We ran HSE06 hybrid DFT on AuGaTe2 (I-42d) (on the lattice of AuAlTe2) and found that its theoretical E<sub>gap</sub> is 0.26 eV. When Ta2 Ti1 W1 (Fm-3m, no. 225) is calculated with OFR2, the theoretical E<sub>gap</sub> is 0.00 eV. When Ba2 La1 O6 Ru1 (R-3, no. 148) is calculated with r2SCAN+rVV10 (remark: not the ground state), the theoretical E<sub>gap</sub> is 0.96 eV. When B1 Co1 Pt1 Y2 (P4/mmm, no. 123) (+3% (110) biaxial strain) is calculated with HSE06 hybrid DFT, the theoretical E<sub>gap</sub> is 0.00 eV.